Simulation summary

Sc4Nb6Ge5As (P1), middle pair | SG4 (remark: doubtful: it includes the strain energy of another functional's geometry) | pairwise interaction energy ΔE$_{int}$ (positive = repulsive) -0.030 eV
Ca10PbSb5 (Amm2), middle pair | DFT (LDA) (remark: doubtful: it includes the strain energy of another functional's geometry) | pairwise interaction energy ΔE$_{int}$ (positive = repulsive) -0.018 eV
monoclinic Ca-Sc-Al-Zn compound Ca$_{2}$Sc$_{2}$AlZn$_{7}$ (No. 6), far configuration | DFT-PBEsol (remark: doubtful) | pairwise interaction energy ΔE$_{int}$ (positive = repulsive) 0.024 eV
SrMo8C9 (Cc), middle pair | DFT-r2SCAN (remark: doubtful: the cell, or its vacuum, may be too small for this result) | pairwise interaction energy ΔE$_{int}$ (positive = repulsive) -0.515 eV